{"compound": "fluorinated bixbyite Y2O3(111), with 3.1 bridging F per nm²", "system": "etch step *YF2 + HCl(g) → *YF2-Cl + H (on 1 O) (HCl splitting its H-Cl bond), 1.94 nm² cell", "method": "r²SCAN+rVV10", "length of the new Y-Cl bond in the product [Å]": 2.64}